* Ni₂MoSi₂ [P4/mbm], (100) surface, 6.7 Å film: DFT-HSE06 theoretical band gap 0.00 eV
* Ti₂TaO₆ [P4₂/mnm], (001) surface, 13.4 Å film: HSEsol theoretical band gap 0.00 eV
* La5SnTe4 [I4/m], (110) surface, 14.4 Å film: HSE03 theoretical band gap 0.00 eV
* FeIr2Ni8 [C2/m], (110) surface, 3.4 Å film: HISS theoretical band gap 0.00 eV
* MoVTaC₂ [R3m], (112̄0) surface, 4.5 Å film: DFT-PBEsol theoretical band gap 0.00 eV
* Zr3C2 [R-3m], (11-20) surface, 9.9 Å film: r²SCAN+SOC theoretical band gap 0.00 eV
* Cr₆ZrP₄ [P6̄m2]: AM05 theoretical band gap 0.00 eV
* Au₂Ag₂Mg₆Ba [Amm2]: DFT-HSE06 theoretical band gap 0.00 eV
* Rh₂TiSi [I4/mmm], (100) surface, 5.9 Å film: HSE12s+SOC theoretical band gap 0.00 eV
* ordered FeSi₁.₂₅Ge₀.₇₅ [C2]: DFT-HSE06 theoretical band gap 0.86 eV
* HfAg₂Cl₆ [P3̄1m], free-standing 2D crystal, 2 layers: DFT (LDA) theoretical band gap 2.34 eV
* Zr3Mn3Ge2Si [P-62m], (10-10) surface, 5.7 Å film: HSEsol theoretical band gap 0.00 eV
* PtVS₂Se₂ [C2/m], free-standing 2D crystal, 2 layers: DFT (LDA) theoretical band gap 0.00 eV
* ordered Mg₀.₇₅Zn₀.₂₅SiN₂ [C2]: GW (G₀W₀@r²SCAN) theoretical band gap 4.80 eV
* AlAu [Pnma], (010) surface, 3.5 Å film: r²SCAN+SOC theoretical band gap 0.00 eV; vs lab value: bulk AlAu (monoclinic B31, P21/m): band gap 0 eV (metallic, no gap)
* BaInSnH [P3m1]: r²SCAN0 theoretical band gap 1.64 eV
* CuGdO₃ [Pnma]: HISS theoretical band gap 2.05 eV
* Cu₃Ti₂Si [P6₃/mmc], (101̄0) surface, 12.6 Å film: HSEsol theoretical band gap 0.00 eV
* NbZr₂HfN₄ [R3̄m], (112̄0) surface, 4.8 Å film: DFT-HSE06 theoretical band gap 0.00 eV
* ordered Mg₀.₂₅Cd₀.₇₅Te [P4̄3m]: SCAN theoretical band gap 1.47 eV
* Pb₃BeS₄ [P4̄3m]: DFT-r2SCAN theoretical band gap 0.00 eV
* InGaS2Se [Cmc21], sheet, 3 layers: r²SCAN+D3(BJ)-ATM theoretical band gap 2.10 eV
* WCr2 [I4/mmm], (001) surface, 13.2 Å film: PBEsol+DMFT theoretical band gap 0.00 eV
* ordered CaAuMg₁.₅Zn₀.₅Ga [C2]: r²SCAN+SOC theoretical band gap 0.00 eV